Computed values

1. Cu(NH3)5F2·NH3 (P21, monoclinic): r2SCAN+rVV10 shifted to the HSE06 gap refractive index in the long-wavelength limit 1.52, electronic dielectric constant 2.31, real refractive index (589 nm) 1.53, Δn (long-wavelength limit) 0.012, birefringence at 589 nm 0.013, Abbe number 57
2. C20H30MnN16O4S2 (P-1, triclinic): r2SCAN+rVV10 shifted to the HSE06 gap refractive index in the long-wavelength limit 1.66, electronic dielectric constant 2.75, real refractive index (589 nm) 1.68, Δn (long-wavelength limit) 0.194, birefringence at 589 nm 0.209, Abbe number 40